Simulation summary

## trifluoroacetylacetone (enol) adsorbed on Ir(111), with a quarter layer of O in fcc hollows (2×2), non-dissociative adsorption, θ = 0.98 nm⁻²
r²SCAN+rVV10 results
remark: a bond of the surface opens
net atoms-in-molecules (Bader) charge on the adsorbate: 0.38 e
adsorbate-induced work function change: -0.57 eV

## gaseous Ni(dmamp)2, name: bis(1-dimethylamino-2-methyl-2-propoxo)nickel
ωB97X-D3(BJ) results
Hirshfeld charge q(Ni): 0.16 e
Hirshfeld charge on each 1-dimethylamino-2-methyl-2-propoxo ligand: -0.08 e

## gaseous GeCl3(OCH2CF3), name: trichloro(2,2,2-trifluoroethoxy)germane
binary-encounter-Bethe (BEB) theory on Hartree-Fock orbitals with an ωB97M-V threshold results
remark: not checked against measurements
maximum of the total ionization cross section σ_ion(E) for electron collisions: 18.0 Å²
electron energy at which the ionization cross section peaks: 88 eV

## thin melt-quenched SiOCH liner on CsCl-type NiAl(110), 61×10¹⁴ atoms/cm² in the layer, 2-sample average, 93 Å² lateral cell
PBEsol + Boltzmann transport results
remark: the same calculation in r2SCAN missed its lab check on pure metals; a learned potential made the layer
1 - p (0 for a specular surface): 0.887
excess resistivity × film thickness per surface, thick-film limit, mean over current directions: 12.21 μΩ cm nm
surface-scattering contribution to the resistivity–thickness product per surface, thick-film limit, current along [001]: 8.64 μΩ cm nm
surface-scattering contribution to the resistivity–thickness product per surface, thick-film limit, current along [1-10]: 15.80 μΩ cm nm

## reaction 6 Al(C2H5)3(g) + Ru(CO)4(g) → RuAl6(s) + 9 C2H4(g) + 9 C2H6(g) + 4 CO(g)
r²SCAN+rVV10//rev-vdW-DF2 results
remark: this method missed its lab check, putting depositions too far uphill
ΔE_rxn (electronic): 1.16 eV
free energy of reaction, ΔGr, at 200 °C and a partial pressure of 1 bar for each gas: -8.26 eV
free energy of reaction, ΔGr, at 300 °C and a partial pressure of 1 bar for each gas: -10.09 eV
free energy of reaction, ΔGr, at 400 °C and a partial pressure of 1 bar for each gas: -11.86 eV

## gaseous SnMe3(NCO)⁻, doublet, anion of: (isocyanato)trimethyltin
ωB97X-D3(BJ) results
shortest centre–ligand Sn–C bond distance: 2.167 Å
longest centre–ligand distance r_max(Sn–C): 2.256 Å
r(Sn-N): 2.371 Å
smallest angle between two Sn–C bonds at the same Sn atom: 98 degrees
max. bond angle C-Sn-C: 103 degrees
smallest C–Sn–N bond angle: 90 degrees

## w-AlN:Gd with Gd at 33.3% of cation sites, (0001) film, -2% biaxial strain, Al₃₂Gd₁₆N₄₈ SQS cell, homogeneous polarization switching via the h-BN-like structure
r²SCAN results
remark: the same calculation in r2SCAN+rVV10 missed its lab check; real films switch at far lower fields
forward intrinsic coercive field (maximum-slope estimate from the switching path): 41.9 MV/cm
intrinsic coercive field from max. dE/dP along the path, backward switching: 41.6 MV/cm

## Cu(111) (clean surface), reaction Ru(EtCp)2 → C14H17Ru* + H* (by C-H scission; Ru(EtCp)2 = bis(ethylcyclopentadienyl)ruthenium) at a full inhibitor layer of butylamine (bound by BuNH2 → C4H10N* + ½ H2; 6.1 per nm²), 1.48 nm² slab cell, gas phase at 10 Pa
transition-state theory on rev-vdW-DF2//r²SCAN+rVV10 results
remark: not checked against measurements; a surface atom is drawn up, over an unknown barrier; an inhibitor lifts off the surface, over an unknown barrier; from a constrained structure, not a true saddle; includes a rearrangement of the surface; the final products' energy is unknown; with estimated vibrations
log10 of the net turnover frequency in s⁻¹ at 150 °C, neglecting competing reactions: -30.1
log10 of the net turnover frequency in s⁻¹ at 250 °C, neglecting competing reactions: -24.4
log10 of the net turnover frequency in s⁻¹ at 350 °C, neglecting competing reactions: -20.6

## AlN in P6₃mc, nitrogen recoil atom, hexagonal wurtzite lattice, struck atom bound to 4 aluminum atoms, cell of 192 atoms at 0 K, knocked towards one of them at roughly 3° to the bond line, 3° from heading straight for a bonded atom and 71° from the hexagonal axis, initial line of flight missing the aluminum atom 1.9 Å ahead by 0.1 Å, a single recoil of 39.1 eV
r²SCAN molecular dynamics results
kinetic energy of the primary knock-on atom at 2.42 fs: 31.97 eV
kinetic energy of the primary knock-on atom at 3.41 fs: 21.37 eV
kinetic energy of the primary knock-on atom at 5.69 fs: 0.34 eV
kinetic energy of the primary knock-on atom at 7.99 fs: 5.19 eV
kinetic energy of the primary knock-on atom at 12.07 fs: 8.37 eV
kinetic energy of the primary knock-on atom at 17.24 fs: 8.43 eV

## PF₃(ads) on RuAl(100) with Al termination
detailed balance with unit sticking on r²SCAN+rVV10//rev-vdW-DF2 results
remark: the same calculation in rev-vdW-DF2 missed its lab check on binding energies; an adsorbate has partly split; some starts fell apart, so it may be short-lived
log10 k_des(200 °C) in s⁻¹: -1.1
log10 k_des(300 °C) in s⁻¹: 1.8
log10 k_des(400 °C) in s⁻¹: 3.8

## interstitial Ga in organosilicate glass (SiCOH) with CH₂ making up a quarter of the inter-silicon bridges, charge state +3, EF at midgap, averaged over the lowest-energy site of each cell
DD-PBE0 on r²SCAN geometries results
remark: not checked against measurements; the glass is a bond-switching model
solution energy with a gas-phase Ga atom as reference: 4.02 eV

## SiO₂(101) (α-cristobalite, single SiOH: 4.9 nm⁻²), C atom (in C4H9Cl2HfO; bonded to O and 3 C) of the adsorbed product of the step O-HfCl3* + tBuOH → O-HfCl2(OtBu)* + HCl (earlier: HfCl4 binds at O-H and loses Cl as HCl), 0.61 nm⁻² coverage
PBEsol ΔSCF on r²SCAN+rVV10 geometries results
remark: its lab check passed, but had no case like this; the product may have lower forms
C 1s XPS peak position on a binding-energy scale zeroed at the adsorbate-free surface's vacuum level and calibrated with one measured line: 292.10 eV

## free pair of neutral helium and platinum atoms, lowest electronic state found, relative to the separated-atom limit
scalar-relativistic PBE0 results
remark: not checked against measurements; lacks spin-orbit coupling, which matters here
energy relative to the separated atoms at R = 2 Å: 0.306 eV
energy relative to the separated atoms at R = 2.2 Å: 0.175 eV
energy relative to the separated atoms at R = 2.4 Å: 0.101 eV
energy relative to the separated atoms at R = 2.6 Å: 0.056 eV

## amorphous Al₂O₃ surface with an OH density of 7.2 nm⁻², reaction SiH4 → SiH3* + H*, surface cell area 1.11 nm²
optB88-vdW//r²SCAN+rVV10 results
remark: r2SCAN+rVV10 missed its lab check on barriers; one patch of a glass that a learned potential made; the slab has a lower form
ETS relative to the separated reactants: 0.53 eV

## Pt₂Li in Fd-3m, structure optimized with r2SCAN
r²SCAN results
ρ₀λ product (constant mean free path approximation): 12.6 ×10⁻¹⁶ Ω m²

## vacant O site near the amorphous HfO₂/monolayer WS₂ interface, 6.1 Å deep in the a-HfO₂ layer measured from interface 1, bonded to 3 Hf
HSE06+D3(BJ) results
remark: one site in one model; this method missed its lab check
isotropic 177Hf hyperfine parameter at the most spin-polarized atom in charge state +1: 239.4 MHz

## clean TiN(100) versus amorphous SiO₂ with a surface OH density of 4.1 per nm², initial uptake of tricarbonyl(trimethylenemethane)ruthenium after the inhibitor benzenethiol (100 Pa; a layer with a one-molecule gap in each cell wherever it stays), precursor pressure at the surface 10 Pa
transition-state theory on r²SCAN+rVV10 (no better than guessing on published processes) results
remark: this method missed its lab check on sticking probabilities; first steps on ideal surfaces, not a film's selectivity; one patch of a glass that a learned potential made; the limits are for a further step that takes 1 s or no time; the reference surface relaxed to a lower form; the slab has a lower form; this approach missed its lab check on selectivity; uptake on TiN(100) is rough
lower limit of log10(uptake rate on TiN(100) / uptake rate on SiO₂) at 250 °C: -4.0
lower limit of log10(uptake rate on TiN(100) / uptake rate on SiO₂) at 350 °C: -3.9
log10(r_TiN(100)/r_SiO₂) upper bound (250 °C): -2.5
log10(r_TiN(100)/r_SiO₂) upper bound (350 °C): -0.7

## a free-standing (-101) film of 8 cation layers cut from monoclinic (P21/c) ZrO2, with 3 × (O replaced by NH) on each face per 35 Å² cell
r²SCAN+rVV10 results
remark: not checked against measurements; sensitive to the arrangement of H
absolute vacuum-level difference between the two surfaces: 0.00 eV
ΔIP vs. bare film (bulk VBM reference, mean of both surfaces): -1.20 eV

## β-Si₃N₄(0001) (6.0 NH₂/nm², 6.0 NH/nm²), surface N atom (bonded to 2 Si, and to Al of the adsorbate; 1.4 Å below the adsorbate-free surface's top heavy atom) beside the adsorbed product of the step N-AlMe2* + NH3 → N-AlMe(NH2)* + CH4 (earlier: AlMe3 monomer binds at N-H and loses Me as CH4), 0.67 nm⁻² coverage
r²SCAN ΔSCF on r²SCAN+rVV10 geometries results
remark: its lab check passed, but had no case like this; the product may have lower forms
N 1s XPS peak position on a binding-energy scale zeroed at the adsorbate-free surface's vacuum level and calibrated with one measured line: 399.93 eV
N 1s CLS relative to the substrate component: -0.49 eV
N 1s CLS in the initial-state approximation, relative to the substrate peak: -0.55 eV
final-state contribution to the N 1s core-level shift relative to the substrate peak: 0.06 eV

## gaseous Mo(allyl), name: (allyl)molybdenum
ωB97M-V//ωB97X-D3(BJ) results
Eel(S = 5/2) − Eel(S = 3/2): 0.32 eV

## 4H-SiC in P63mc, S on Si's site, in its lowest form at each charge
HSE results
remark: not checked against measurements
defect relaxation volume for q = 0: 3.7 Å³
biaxial strain coefficient of the formation energy, (001) plane, tensile strain positive, charge state q = 0: -176 meV/%
lowest slope of formation energy vs. tensile strain among defect orientations, uniaxial stress along [100], charge 0: -115 meV/%
dE_f/dε for uniaxial stress ∥ [100] (ε > 0 in tension, q = 0, max. over orientations): 21 meV/%

## YH⁻ + H dissociation channel of electron attachment to an isolated YH₂ molecule
PBE0-D3(BJ)//ωB97X-D3(BJ) results
remark: not checked against measurements
thermochemical reaction threshold ΔE(0 K): 2.22 eV

## thermal ALD of Mo on Mo(110) from Mo(PhEt)2, then O2, then CH3OH, doses: 10 Pa for 2 s then 100 Pa for 10 s then 100 Pa for 10 s, with 5 s purges, PhEt: ethylbenzene
a mean-field microkinetic model on rev-vdW-DF2 (worse than guessing on published processes) results
remark: this model missed its lab check; the model has no sink for the precursor's carbon, so any that stays limits growth; saturation is unsure, as dense layers rebuild the surface; self-limited growth
net growth per cycle (GPC) of Mo at 200 °C: 0.55 atoms/nm²

## bare TiN(100) surface, reaction [C2H6N]* + MoCp2H2 → H* + [C2H6N]MoH(C5H5)2 (MoCp2H2 = bis(cyclopentadienyl)dihydridomolybdenum) at a full inhibitor layer of bis(dimethylamino)dimethylsilane (bound by SiMe2(NMe2)2 → SiC4H12N* + C2H6N*; 1.1 per nm²), surface cell area 1.78 nm²
r²SCAN+rVV10 results
remark: not checked against measurements; from a constrained structure, not a true saddle; its electronic state is in doubt; the true top may be higher
Ea from the adsorbed state: 2.85 eV

## amorphous indium gallium zinc oxide with an atomic ratio of In:Ga:Zn = 2:1:1, In atom (bonded to 5 O and 1 H; to 5 O without the defect; 2.14 Å from the defect) at interstitial H (charge -1; as H on metal; nearest metals Ga at 1.6 Å, In at 2.1 Å, Ga at 2.9 Å, Ga at 3.3 Å and Ga at 3.7 Å)
LAK on r²SCAN geometries results
remark: such values missed their lab check, which had only other elements; a learned potential made the glass; usually not the lowest form at this charge; includes a lasting rearrangement of the glass
¹¹⁵In quadrupolar coupling constant C_Q: -185 MHz

## gaseous GaH3(PH3)⁺, doublet, in loosely held pieces, cation of: trihydrido(phosphine)gallium
ωB97X-D3(BJ) results
minimum interatomic separation between Ga and H: 1.567 Å
r(Ga-P): 2.480 Å

## gas-phase reaction MoClBr₄⁻ → MoClBr₃ + Br⁻
ωB97M-V//ωB97X-D3(BJ) results
remark: not checked against measurements
dissociation energy at 0 K: 2.19 eV

## elementary step CCHCHCCC* + * → CCHCHCC* + C* on Ru(10-11)
harmonic transition-state theory on optB88-vdW//rev-vdW-DF2 results
remark: the same calculation in rev-vdW-DF2 missed its lab check on barriers
log₁₀ of the forward rate constant kf (s⁻¹) at 200 °C: -0.2
log₁₀ of the forward rate constant kf (s⁻¹) at 300 °C: 2.2
log₁₀ of the forward rate constant kf (s⁻¹) at 400 °C: 3.8
common logarithm of the rate constant of the back reaction in s⁻¹ per site, at 300 °C and unit coverages: -0.9

## vapor-phase conversion of RhCl₃ into RhH₂Cl₃ via H₂ oxidative addition
ωB97M-V//ωB97X-D3(BJ) results
κ_Eckart (highest TS, 100 °C): 1
κ_Eckart (highest TS, 200 °C): 1
κ_Eckart (highest TS, 300 °C): 1
κ_Eckart (highest TS, 400 °C): 1

## H-saturated Si(100)-2×1 (two H per dimer, one on each Si), band of the bend of SiH bonded to three Si (6 modes per cell) at the reacting site before the step Si-H* + Si(nPr)Cl3 → Si-Si(nPr)Cl2* + HCl, 1.2 nm² surface cell
rev-vdW-DF2 results
intensity-weighted harmonic frequency ΣI_iω_i/ΣI_i: 590 cm⁻¹

## Al(CH₂CHCH₂)(C₂H₅)₂* dissociation into Al(CH₂CHCH₂)(C₂H₅)* and C₂H₅* on the Al/Co-terminated CoAl(110) surface
rev-vdW-DF2 results
remark: this method missed its lab check; close to its periodic image, so may depend on the cell's size; the barrier may be far too high, as the path may not begin at the reactant's lowest pose; the path may not begin at the reactant's pose
ETS − E(gas-phase reactant): -2.51 eV

## a-InGaZnO₄ (cooling rate 3 K/ps), Ga atom (with a share of the trapped electrons; neighbours O at 1.85, 1.88 and 1.96 Å; nearest metal In at 2.64 Å; 2.63 Å from the defect) at interstitial H (charge -1; as a hydroxyl; nearest metals Ga at 2.4 Å, Zn at 2.6 Å, Ga at 2.6 Å, In at 2.7 Å and In at 2.9 Å)
LAK on r²SCAN geometries results
remark: such values missed their lab check; a learned potential made the glass; metals trap two of the electrons, and in HSE06 such forms are almost never as stable as charge +1; includes a lasting rearrangement of the glass
C_Q (e²qQ/h) of ⁷¹Ga: 23.6 MHz
EFG asymmetry parameter η: 0.75